DFT results

crystal  system  theory  remark  energy of the final state relative to the neutral dangling bond alone, H2 in the gas and a hole at the valence edge of 4H-SiC [eV]
C dangling bond (backed by three Si, a C adatom over a second-layer C) near the interface of nitrided SiO2 on the polar faces of 4H-SiC  0.5 Å into the amorphous SiO2 from interface 1, the Si face, (0001), of 4H-SiC against nitrided SiO2, total charge +1, reaction: C-H + H in a bond of the channel → bare C + H2  HSE06 hybrid DFT  one path at one site in one model; the bonds that change differ from those named; an end point may not be fully relaxed; the path dips below its end; this method missed its lab check  -2.37